Computed values

Within PBEsol+DMFT, a gallium-on-silicon substitution in TiMnRuSi in F-43m, #216 (1 in 8) is found to have a largest lasting moment of a d shell in the paramagnet of 1.018 μB and a largest instantaneous moment of a d shell of 2.107 μB.

Within DD-RSH-CAM, lithium barium phosphate in Cc, #9 is found to have a theoretical widest gap near the Fermi level of 8.848 eV and a theoretical gap between filled and empty levels of 8.848 eV.

A neutral manganese-site vacancy in a sheet of MnTeMoO<sub>6</sub> (36-atom cell) was studied in r2SCAN meta-GGA (remark: doubtful), where its ionization energy equals 6.43 eV.

The (100) surface of Cu<sub>2</sub>GaAsSe<sub>4</sub> in I-42m, #121 (14.2 Å film) was studied in HSE06 hybrid DFT, where its electron affinity equals 4.46 eV.

Within EAM (force field), Co2Cu2Al in R-3m is found to have a lowest optical phonon at the zone centre (negative if imaginary) of 55.76 cm⁻¹.

Within DFT (PBEsol), a bismuth-on-yttrium substitution in yttrium hexaboride in Pm-3m, #221 (1 in 8) is found to have a density of states within about 0.4 eV of the Fermi level of 0.181 states/eV per atom.

Within DFT (PBEsol), Ta<sub>8</sub>Pt in Fmmm, #69 is found to have a formation energy of -0.15 eV/atom.

Within DFT-LDA, a zirconium-on-tantalum substitution in TaMoAs<sub>4</sub> in Cm, #8 (1 in 6) is found to have a density of states within about 0.4 eV of the Fermi level of 0.415 states/eV per atom.

Within HSE06 hybrid DFT, Ir<sub>4</sub>Ni in R-3m, #166 (remark: doubtful: it includes the strain energy of another functional's geometry) is found to have a formation energy of 0.05 eV/atom.

BaNbNiAs2 in I-4m2 was studied in DFT (PBEsol), where its density of states within about 0.4 eV of the Fermi level equals 0.733 states/eV per atom.

Within SOGGA11, a gallium-on-indium substitution (site 7 of 8) in In<sub>8</sub>Te<sub>3</sub>Se<sub>3</sub>S<sub>2</sub> in Pm, #6 (1 in 16) is found to have a theoretical widest gap near the Fermi level of 0.907 eV and a theoretical gap between filled and empty levels of 0.907 eV.

A neutral Co vacancy in Ti3WCo2 in P4/mmm (24-atom cell) was studied in MS1, where its density of states within about 0.4 eV of the Fermi level equals 0.888 states/eV per atom.

AlGaS<sub>2</sub>Se in Cm, #8 was studied in BEEF-vdW, where its volume equals 23.8 Å³/atom.

Within HSE06 hybrid DFT, the (010) surface of CuMnBiSe3 in P21/m (7.8 Å film) (remark: not the ground state; doubtful: it includes the strain energy of another functional's geometry) is found to have a surface energy of 0.14 J/m2.

Ti<sub>5</sub>S<sub>4</sub> in I4/m, #87 was studied in MS1, where its theoretical band gap equals 0.00 eV.

A neutral scandium antisite on the arsenic site in ordered Sc<sub>5</sub>Sb<sub>1.5</sub>As<sub>1.5</sub> in P-62m, #189 (32-atom cell) was studied in HSE06 hybrid DFT, where its density of states within about 0.4 eV of the Fermi level equals 0.638 states/eV per atom.

An ultrathin sheet of MoReS<sub>4</sub> in Pmmn, #59 (1 layer) was studied in rev-vdW-DF2, where its work function equals 4.75 eV.

Within PBEsol+DMFT, Hf<sub>2</sub>TiCrN<sub>4</sub> in I-4m2, #119 is found to have a largest lasting moment of a d shell in the paramagnet of 2.755 μB and a largest instantaneous moment of a d shell of 3.068 μB.

RuCoAl in F-43m was studied in DFT (PBEsol), where its lattice constant a equals 5.654 Å.

Within DFT (PBEsol), RuPt<sub>5</sub>Pd<sub>4</sub> in P4/mmm, #123 is found to have an elastic constant C33 of 329.4 GPa, an elastic constant C44 of 97.25 GPa, a Poisson's ratio (Hill average) of 0.350, a longitudinal speed of sound in a polycrystal of 4.676 km/s, a transverse speed of sound in a polycrystal of 2.249 km/s and an elastic Debye temperature of 307.8 K.

Sc6TeS4 in C2/m was studied in PET-OMat-S (machine-learned potential), where its volume equals 20.1 Å³/atom.

Within HSEsol, the (110) surface of YAl in Pm-3m (5.0 Å film) is found to have a density of states within about 0.2 eV of the Fermi level of 0.452 states/eV per atom.

The (10-10) surface of TiPd2In in P63/mmc (11.4 Å film) was studied in HSE06 hybrid DFT (remark: doubtful: it includes the strain energy of another functional's geometry), where its surface energy equals 1.76 J/m2.

Within r2SCAN meta-GGA, the (100) surface of AuAg2Sn in I-4m2 (6.5 Å film) is found to have a surface energy of 0.78 J/m2.